Simulation summary

HSE06+D3(BJ) predicts that Sr2TeBr2 in #166 has a computed widest gap near the Fermi level of 3.537 eV and a computed gap between filled and empty levels of 3.537 eV.

SevenNet-0 (machine-learned potential) gives the SnHfO4(001) surface in #13 (10.5 Å film) a surface energy of 1.3 J/m².

PBEsol gives a vanadium substitutional on aluminum in B8 aluminum arsenide (1 in 36) a substitution energy of 0.3 eV.

N12 gives the AlCu2Ca(10-10) surface in #194 (10.9 Å film) a computed band gap of 0.0 eV.

HSE06 predicts that the Pd6MnMg(100) surface in #107 (3.9 Å film) has a work function of 4.6 eV.

r²SCAN gives an indium substitutional on aluminum (In_Al) in Rh2O3(II)-type aluminum oxide (1 in 16) (remark: doubtful: the cell isn't fully relaxed) a substitution energy of 4.5 eV.

r²SCAN predicts that the (010) surface of BaCo2Ga5 in Immm (13.7 Å film) has a computed band gap of 0.0 eV.

HISS gives the V2RuBaO8(10-10) surface in #164 (9.5 Å film) a largest spin moment on one atom of 0.923 μB.

HSE06+D3(BJ) gives a sheet of NbW2MoS8 in Pm (2 layers) a computed band gap of 0.0 eV.

HSE06 gives W2NbZrN4 in #187 a computed band gap of 0.0 eV.

r²SCAN gives Fe substituting for Pd in PdIn in Pm-3m (1 in 16) a density of states within about 0.4 eV of the Fermi level of 0.332 states/eV per atom, a spin polarisation near the Fermi level of -4.57 % and a largest spin moment on one atom of 2.622 μB.

r2SCAN+D3(BJ) predicts that Pb substituting for Ga (next to 1 In and 3 Se) in InGaSe2 in P-6m2 (1 in 12) (remark: doubtful) has a net spin moment of the cell of 0.333 μB and a largest spin moment on one atom of 0.039 μB.